Simulation summary

With r2SCAN, we obtain for SrPdSi (strontium palladium silicide) in #194 a density of states within about 0.2 eV of the Fermi level of 0.893 states/eV per atom, a Drude plasma energy (mean over directions) of 5.465 eV, a Drude plasma energy (in the basal plane) of 6.572 eV, a Drude plasma energy (along c) of 1.789 eV, a resistivity times mean free path, ρλ (mean over directions) of 10.16 10⁻¹⁶ Ω m² and a resistivity times mean free path, ρλ (in the basal plane) of 7.231 10⁻¹⁶ Ω m².
Calculations on Sn2GePb5 in R3m with rev-vdW-DF2 yield a volume of 40 Å³/atom.
With OFR2, we obtain for Ta2Si3C5 in #156 a formation energy of 0.0 eV/atom.
Calculations on Mg4SSe3 in Pm-3m (at 3 GPa) with PET-OMAD-S (machine-learned potential) yield a mean lattice thermal conductivity at 300 K of 12.17 W/(m K) and a mean lattice thermal conductivity at 300 K with a single isotope of each element of 12.52 W/(m K).
Calculations on Pb3Bi2Te6 (lead bismuth telluride) in #166 with SCAN+rVV10 yield a hole mass (harmonic mean over directions) of 0.099 m_e.
Calculations on Mg2Zn4S2TeSe3 in #5 with HSE06 (remark: doubtful: it includes the strain energy of another functional's geometry) yield an energy of mixing from MgZn2SSe2 and MgZn2STe2 in the Imm2 structure of 0.467 meV/atom.
With PBEsol, we obtain for In2BP3 in I-4m2 a lowest optical phonon at the zone centre (negative if imaginary) of 50.48 cm⁻¹, a mean lattice thermal conductivity at 300 K of 12.35 W/(m K), a lattice thermal conductivity across the c axis at 300 K of 13.86 W/(m K) and a mean lattice thermal conductivity at 300 K with a single isotope of each element of 12.41 W/(m K).
Calculations on Ba2ZrGeO6 in Fm-3m with r2SCAN yield a density of 6.700 g/cm³, a mean distance to the nearest neighbour of 2.140 Å, a lattice constant a of 8.092 Å and a mean distance from the Ge site to its 6 nearest neighbours of 1.938 Å.
Calculations on BePb3S2Te2 in #160 with SCAN (remark: doubtful: it includes the strain energy of another functional's geometry) yield a formation energy of -0.4 eV/atom.
Calculations on InAs (indium(III) arsenide) in #129 with rVV10 (remark: doubtful) yield a density of states within about 0.2 eV of the Fermi level of 0.249 states/eV per atom and a mean Fermi velocity of 4.462 10⁵ m/s.
With vdW-DF-cx, we obtain for TaWMoAs3 (tantalum tungsten molybdenum arsenide) in #146 a density of states within about 0.2 eV of the Fermi level of 0.586 states/eV per atom.
With Stillinger-Weber (force field), we obtain for Cd2HgZnS4 (cadmium mercury zinc sulfide) in #156 a lowest optical phonon at the zone centre (negative if imaginary) of 51.16 cm⁻¹.
With r2SCAN, we obtain for BaSrAlNbO6 in F-43m a bulk modulus of 181 GPa.
Calculations on alpha-SnS in Pnma (-1.5% uniaxial strain along [010]) with HSE06 yield a longest distance from S to its first shell of neighbours of 2.631 Å and a mean transverse strain of 0.780 %.
With HSE06, we obtain for intermetallic NbNiSn in #216 (at 3 GPa) a computed band gap of 0.0 eV.
Calculations on In5P4Sb in #44 (-1.2% isotropic strain within the (100) plane) with r2SCAN yield a lowest optical phonon at the zone centre (negative if imaginary) of 42.32 cm⁻¹.
With CAM-B3LYP, we obtain for Au2CdSiSeS2Te in #8 a highest zone-centre vibration of the computed cell of 489.9 cm⁻¹.
Calculations on Zn2OS in #122 (biaxially strained by -3.6% in the (100) plane, cell otherwise fixed) with MACE-MPA-0 (machine-learned potential) yield an energy relative to the unstrained cell of 25.69 meV/atom and a mean in-plane stress, positive in tension of -7.835 GPa.
Calculations on intermetallic Mg4IrCu in #97 (at 10 GPa) with vdW-DF-cx yield a density of states within about 0.2 eV of the Fermi level of 0.209 states/eV per atom.
With LDA, we obtain for Ag2ZnCl4 in I-4 a formation energy of -0.9 eV/atom.
Calculations on YbAg2Si2 (ytterbium silver silicide) in #69 with HSE06 yield a density of states within about 0.4 eV of the Fermi level of 0.259 states/eV per atom.
With HSE06, we obtain for intermetallic Ca2Ag5AuGa4 in #71 a volume of 20 Å³/atom.
Calculations on intermetallic TiW3 in #71 with r²SCAN+rVV10 yield a volume of 16 Å³/atom.
With HSE06, we obtain for TaMoC2 (tantalum molybdenum carbide) in #174 a density of states within about 0.4 eV of the Fermi level of 0.284 states/eV per atom.